Computed values

formula, space group, case, functional, remark, surface energy [J m⁻²]
Ge2 S1 Se1, Cm, "(010) face, film thickness 7.7 Å", RPBE, doubtful: it includes the strain energy of another functional's geometry, -0.03
VTaNbC3, Imm2, "(010) surface, 6.6 Å film", DFT-PBEsol, -, 1.64
Al1 In4 P3 Sb2, Cm, "(010) face, film thickness 8.5 Å", SevenNet-0 (machine-learned potential), -, 0.40
Sn2SSe, R-3m, "(11-20) surface, 4.1 Å film", MACE-MPA-0 (machine-learned potential), -, 0.08
Al2 Ga1 In1 P4, Cm, "(010) face, film thickness 4.0 Å", DFT-PBE, -, 0.59
HfPtSi2, Pmn21, "(010) surface, 22.8 Å film", DFT-PBEsol, -, 2.03
Na5Cl3I2, C2/m, "(100) surface, 18.4 Å film", DFT-PBEsol, doubtful: it includes the strain energy of another functional's geometry, 0.27
Al5 As1 P4, Imm2, "(100) face, film thickness 3.9 Å", PBE+D3(BJ), doubtful: it includes the strain energy of another functional's geometry, 0.92